Simulation summary

## the reaction (CH3)2NNH2* → N(CH3)2* + NH2* on Mo(110) precovered with 2.3 (Cp) per nm², 1.75 nm² cell
harmonic transition-state theory on RPBE//rev-vdW-DF2 results
remark: any barrier to entering the layer is left out; may be too fast, as any rise to the separated fragments isn't counted
log10 γ (reaction probability per gas-phase collision with the surface, no blocking by the layer, 300 °C): -11.4

## the reaction HCHO* → CH2* + O* on Ru(0001) precovered with 1.9 (Cp) per nm², 1.59 nm² cell
harmonic transition-state theory on r²SCAN+rVV10//rev-vdW-DF2 results
remark: the same calculation in rev-vdW-DF2 missed its lab check on clean surfaces' barriers; any barrier to entering the layer is left out
log10 γ (reaction probability per gas-phase collision with the surface, no blocking by the layer, 300 °C): 0.0

## CH3OH* dissociation to CH2OH* + H* on Cl/Rh(211) with 5.6 Cl atoms/nm², 1.07 nm² cell
harmonic transition-state theory on RPBE//rev-vdW-DF2 results
remark: the barrier may be too high, as the path starts above the reactants' lowest state; any barrier to entering the layer is left out
log10 γ (reaction probability per gas-phase collision with the surface, no blocking by the layer, 300 °C): -11.4

## dissociation of adsorbed H2 into 2 adsorbed H on Ir(211) precovered with 2.2 hexafluoroacetylacetonate per nm², 1.82 nm² cell, hfac: hexafluoroacetylacetonate
harmonic transition-state theory on RPBE//rev-vdW-DF2 results
remark: any barrier to entering the layer is left out; the saddle is mainly another motion than the bond's breaking
log10 γ (reaction probability per gas-phase collision with the surface, no blocking by the layer, 300 °C): -3.3